DFT results

## brookite (TiO2), -1.5% (100) biaxial strain
SevenNet-0 (machine-learned potential) results
lowest Γ-point phonon frequency excluding acoustic modes (imaginary reported as negative): 105.7 cm^-1

## rhombohedral iron bismuth tin oxide (FeBi2SnO6) (space group R3)
SevenNet-0 (machine-learned potential) results
average volume per atom: 14.0 A^3/atom

## orthorhombic GeSi2O6 (space group C222), +1% [001] uniaxial strain, lateral dimensions fixed
GLLB-SC results
remark: doubtful
direction-averaged hole mass m_h (harmonic mean): 3.059 m_e

## La2ZnTi3O10 (space group I-4m2), -0.5% biaxial strain in the (001) plane
LAK results
computed bandgap: 2.78 eV

## GeS2 (space group P63/mmc)
PBE+D3(BJ) results
average DOS within approximately ±0.2 eV of the Fermi level: 0.366 states/eV per atom
ΔE (vs. I-42d phase): 377.5 meV atom⁻¹

## rhombohedral BiAgSe2 (space group R-3m), uniaxial [0001] strain of +3%
DFT (PBE) results
strain energy: 2.829 meV atom⁻¹
uniaxial stress (+ tensile, − compressive): 1.223 GPa

## trigonal indium vanadium oxide (In4V2O7) (space group P-3m1)
PET-MAD-S 1.6 (machine-learned potential) results
elastic stiffness c44: 9.98 GPa
Voigt-Reuss-Hill Poisson ratio ν_VRH: 0.367
polycrystalline P-wave velocity: 3.442 km s⁻¹
aggregate shear-wave velocity V_S: 1.577 km s⁻¹
elastic Debye temperature θ_D: 203.3 K

## Ga8As5Sb3 (space group Cm)
PET-OMAD-S (machine-learned potential) results
G_VRH: 33.24 GPa
VRH Young's modulus: 83.28 GPa